Calculated properties

With r2SCAN+rVV10, we obtain for the band of the torsion of SiH bonded to Si (mixed with the bend of H bonded to two Si; one mode per cell) at the reacting site after the step SiH3* → SiH* + H2(g) (at two bonded surface atoms (Si-SiH3 and Si-H)) on H-terminated Si(110) (apart from the reaction site) (1.3 nm² cell) (remark: not checked against measurements; the product may have lower forms) an IR intensity per cell with the field normal to the surface of 1.3 km/mol.
With PBEsol, we obtain for the band of the bend of SiH bonded to two Ge and Si (2 modes per cell) at the reacting site after the step Si2H6(g) → Si2H5* + H* (at the two atoms of one dimer (bare Si and bare Si)) on clean Si0.5Ge0.5(001)-2×1 (2.5 nm² cell) (remark: not checked against measurements; the product may have lower forms; rough, from few k-points) an in-plane infrared intensity I_x + I_y per cell of 720 km/mol.
With HSE06-D3(BJ), we obtain for the band of the antisymmetric Si-O stretch of O bonded to two Si (one mode per cell) at the reacting site before the step O-SiMe3* + SiCl4 → O-SiCl3* + SiMe3Cl (earlier: SiMe3(NMe2) binds at O-H and loses NMe2 as HNMe2) on α-cristobalite SiO2(101) with 4.9 single silanols per nm² (1.6 nm² cell) (remark: not checked against measurements) an IR intensity per cell with the field normal to the surface of 370 km/mol.
Calculations on the band of the antisymmetric C-H stretch of CH3 bonded to C (2 modes per cell) at the reacting site after the step O-H* + Si(nPr)Cl3 → O-Si(nPr)Cl2* + HCl on (-111) facet of monoclinic HfO2 hydroxylated to 2.3 terminal and 2.3 bridging OH sites per nm² (1.3 nm² cell) with PBEsol (remark: not checked against measurements; the product may have lower forms) yield an IR intensity per cell with the field normal to the surface of 1.3 km/mol.
With PBEsol, we obtain for the band of the symmetric B-H stretch of BH2 bonded to B and N (2 modes per cell) at the reacting site after the step N-H* + B2H6 → N-B2H5* + H2 on β-Si3N4(0001) with 6.0 NH2 and 6.0 NH per nm² (1.5 nm² cell) (remark: not checked against measurements; the product may have lower forms; rough, from few k-points) an in-plane infrared intensity I_x + I_y per cell of 270 km/mol.
Calculations on the band of the Ru-C stretch of CH bonded to two C and Ru (one mode per cell) at the reacting site after the step RuCp2 → C10H9Ru* + H* (RuCp2 dissociates at a C-H bond of a ring) on O/Ir(111) at θ = 1/4 ML, fcc hollow sites, (2×2) (1.0 nm² cell) with r2SCAN+rVV10 (remark: not checked against measurements; the product may have lower forms) yield an IR intensity per cell with the field normal to the surface of 13 km/mol.
Calculations on the band of the antisymmetric C-H stretch of CH3 bonded to N (mixed with the symmetric C-H stretch of CH3 bonded to N; the 3rd highest in wavenumber of 3 such; one mode per cell) at the reacting site after the step Hf(NMe2)4 → Hf(NMe2)3* + NMe2* on bare GaN(10-10) surface with no adsorbates (1.0 nm² cell) with PBEsol (remark: not checked against measurements; the product may have lower forms; rough, from few k-points) yield an in-plane infrared intensity I_x + I_y per cell of 15 km/mol.
Calculations on the band of the O-H stretch of hydrogen-bonded OH bonded to two Al (2 modes per cell) at the reacting site before the step O-H* + Ru(EtCp)2 → O-Ru(EtCp)* + EtCpH on hydroxyl-terminated α-Al2O3(0001) (15.3 μ-OH/nm²) (1.4 nm² cell) with r2SCAN+rVV10 (remark: not checked against measurements) yield an IR intensity per cell with the field normal to the surface of 0.5 km/mol.
Calculations on the band of the C-H stretch of CH3 bonded to N (the highest in wavenumber of 3 such; 3 modes per cell) at the reacting site after the step Hf(NMe2)4 → Hf(NMe2)3* + NMe2* on clean (100) face of germanium with p(2×2)-ordered buckled dimers (1.3 nm² cell) with rev-vdW-DF2 (remark: not checked against measurements; the product may have lower forms) yield an IR intensity per cell with the field normal to the surface of 65 km/mol.
Calculations on the band of the rock of CH3 bonded to Si (the 3rd highest in wavenumber of 3 such; one mode per cell) at the reacting site after the step SiMe3Cl → SiMe3* + Cl* on bare TiN(100) surface with no adsorbates (1.2 nm² cell) with PBEsol (remark: not checked against measurements; the product may have lower forms) yield an IR intensity per cell with the field normal to the surface of 0.0 km/mol.
With r2SCAN+rVV10, we obtain for the band of the umbrella of CH3 bonded to N (2 modes per cell) at the reacting site before the step NMe2* → NMe* + CH3* (earlier: NMe2 is adsorbed alone) on clean Mo(110) (1.1 nm² cell) (remark: not checked against measurements) an IR intensity per cell with the field normal to the surface of 1.1 km/mol.
Calculations on the band of the O-H stretch of weakly hydrogen-bonded OH bonded to Ga and W (one mode per cell) at the reacting site before the step O-H* + O-WF5* → (O)2WF4* + HF (earlier: WF6 binds at O-H and loses F as HF) on amorphous InGaZnO4 surface carrying 6.9 × 10¹⁴ OH/cm² (1.2 nm² cell) with r2SCAN+rVV10 (remark: not checked against measurements; one small patch, and a learned potential made the glass) yield an IR intensity per cell with the field normal to the surface of 84 km/mol.
With PBEsol, we obtain for the band of the bend of NH bonded to three Al (mixed with the bend of OH bonded to Al and Mo; the 2nd highest in wavenumber of 3 such; 2 modes per cell) at the reacting site after the step O-H* + MoO2Cl2 → O-MoO2Cl* + HCl on OH/H-terminated AlN(10-10) (one OH on each surface Al, one H on each surface N) (0.9 nm² cell) (remark: not checked against measurements; the product may have lower forms) an IR intensity per cell with the field normal to the surface of 180 km/mol.
With PBEsol, we obtain for the band of the rock of BH2 bonded to two Si (mixed with the twist of BH2 bonded to two Si; one mode per cell) at the reacting site after the step B2H6(g) → BH3* + BH3(g) (at the two atoms of one dimer (bare Si and bare Si)) on H/Si0.25Ge0.75(001)-(2×1) (covered except at the reacting site) (2.5 nm² cell) (remark: not checked against measurements; the product may have lower forms) an IR intensity per cell with the field normal to the surface of 0.0 km/mol.